DFT results

Compound, Symmetry, Case, Functional, Electron work function [eV]
La5YIn6, Immm, "(010) surface, 7.7 Å film", DFT-r2SCAN, 3.7
orthorhombic La2Sb(001), Pnma, 21.0 Å thin film, HSE12, 2.6